HSE06+D3 run on C3H3BrN2O3 in P21/m, #11, under biaxial strain of -1% in the (001) plane finished: computed energy gap = 4.27 eV
HSE06@PBE run on GeSnO4 in C2, #5, P = 7.5 GPa finished: computed energy gap = 3.17 eV
QSGW run on HfCdSi2O7 in C2, #5 finished: computed energy gap = 7.17 eV
HSE06 run on KSeO4 in P-1 finished: computed energy gap = 5.39 eV